Within HSE, substitutional Zn on the Si site near the a-SiO$_{2}$/a-InGaZnO$_{4}$ interface, model 2 (a-SiO$_{2}$ side, 1.6 Å from interface 2, site with 4 O nearest neighbors) (remark: one site in one model; this method missed its lab check) is found to have an isotropic O-17 hyperfine coupling of the atom with the most spin (charge state +1) of -49.6 MHz.
Within optB86b-vdW, a PtSe$_{2}$-supported PtSSe layer (S-Pt-Se bottom to top) under the AbC AcB → AbC BaC sliding transition (anion positions in capital letters, lowest plane first, strained to remove the lattice mismatch) (remark: not checked against measurements) is found to have a lattice constant of 3.666 Å, a change in the electrostatic potential step (vacuum above minus below) of -180.1 mV and a switchable 2D polarization (half the magnitude of the change in the vertical dipole per area) of 0.797 pC/m.